Calculated properties

otherwise H-covered Si(001)-2×1, with its top layer of Ge, band of the antisymmetric Si-H stretch of SiH2 bonded to two Ge (one mode per cell) at the reacting site before the step SiH2* → Si* + H2(g) (bridging the two atoms of one dimer (Ge and Ge)), 2.4 nm² cell by DFT (PBEsol) (remark: not checked against measurements) → I<sub>IR</sub> per cell (E ⊥ surface) 0.0 km/mol
hydroxylated α-cristobalite SiO<sub>2</sub>(101) (single silanols, 4.9 OH/nm²), band of the bend of OH bonded to Hf and Zn (mixed with the torsion of OH bonded to Hf; one mode per cell) at the reacting site after the step Hf-O-H* + ZnEt2 → Hf-O-ZnEt* + C2H6 (earlier: HfCl4 binds at O-H and loses Cl as HCl, then H2O replaces the grafted group's Cl with OH, releasing HCl (three times)), 1.6 nm² cell by r²SCAN+rVV10 (remark: not checked against measurements; the product may have lower forms; less sure, as it couples to atoms that were held) → I<sub>IR</sub> per cell (E ⊥ surface) 86 km/mol
amorphous InGaZnO<sub>4</sub> with 6.9 OH/nm², band of the rock of CH3 bonded to C (the highest in wavenumber of 4 such; one mode per cell) at the reacting site before the step O-AlMe(OiPr)* + H2O → O-Al(OH)(OiPr)* + CH4 (earlier: AlMe2(OiPr) monomer binds at O-H and loses Me as CH4), 1.2 nm² cell by DFT (PBEsol) (remark: not checked against measurements; one small patch, and a learned potential made the glass) → I<sub>IR</sub> per cell (E ⊥ surface) 4.2 km/mol
β-Si<sub>3</sub>N<sub>4</sub>(0001) functionalized with NH<sub>2</sub> at 6.0/nm² and NH at 6.0/nm², band of the rock of NH2 bonded to Si (one mode per cell) at the reacting site after the step N-H* + SiMe3Cl → N-SiMe2Cl* + CH4, 1.5 nm² cell by HSE06-D3(BJ) (remark: not checked against measurements; the product may have lower forms) → I<sub>IR</sub> per cell (E ⊥ surface) 11 km/mol